Computed values

DFT (PBEsol) gives Ti$_3$Ga in Pm$\bar{3}$m, cubic (remark: doubtful) a mean Fermi speed of 2.037 10⁵ m/s.
r2SCAN+SOC predicts that ordered PdIn$_{0.5}$Al$_{0.5}$ in P4/mmm, tetragonal (remark: doubtful) has a mean Fermi speed of 8.538 10⁵ m/s.
MS-PBEl predicts that CdBiSb in P3m1 (remark: doubtful) has a mean Fermi speed of 8.165 10⁵ m/s.
DFT (PBEsol) gives PtTe in P63/mmc (remark: doubtful) a mean Fermi speed of 6.531 10⁵ m/s.
DFT (r2SCAN) predicts that Mg2AuSn in P4/mmm has a mean Fermi speed of 11.24 10⁵ m/s.
hybrid DFT (HSE06) gives Pd$_3$Ag in Pm$\bar{3}$m, cubic (remark: doubtful) a mean Fermi speed of 3.812 10⁵ m/s.
DFT (r2SCAN) predicts that L12-ordered Au$_3$Cu has a mean Fermi speed of 9.529 10⁵ m/s.
v2-sregTM predicts that SrLa2Ag in P4mm (remark: doubtful) has a mean Fermi speed of 2.311 10⁵ m/s.